Computed values

At the PBEsol level, a (001)-oriented SrTiO3/CaTiO3 perovskite superlattice (1 and 1 cation planes in turn, stress-free) (remark: not checked against measurements) shows a formation energy relative to 0.5 perovskite SrTiO3 + 0.5 perovskite CaTiO3 of 61.4 meV per formula unit.